First-principles data

[transition-state theory on optB88-vdW//r2SCAN+rVV10 (no better than guessing on published processes)] bare Ru(0001) against amorphous Si3N4 having 4.3 NH2 and 4.3 NH sites per nm², initial uptake of tris(acetylacetonato)ruthenium with no inhibitor, precursor partial pressure 10 Pa (remark: r2SCAN+rVV10 missed its lab check on sticking probabilities; first steps on ideal surfaces, not a film's selectivity; one patch of a glass that a learned potential made; the slab has a lower form; this approach missed its lab check on selectivity; uptake on Ru(0001) may be too high): log10 of the uptake selectivity for Ru(0001) over Si3N4 (ratio of rates) at 150 °C = 10.5, log10 of the uptake selectivity for Ru(0001) over Si3N4 (ratio of rates) at 250 °C = 10.0, log10 of the uptake selectivity for Ru(0001) over Si3N4 (ratio of rates) at 350 °C = 9.6